First-principles data

gaseous Ge(GeH3)Cl3 (name: trichloro(germyl)germane) was studied in G0W0@ωB97X-D3(BJ)//ωB97X-D3(BJ) (remark: not checked against measurements), where its negative of the energy of occupied level 9 relative to vacuum, counted from the highest, degenerate levels grouped equals 25.0 eV and its negative of the energy of occupied level 10 relative to vacuum, counted from the highest, degenerate levels grouped equals 26.1 eV.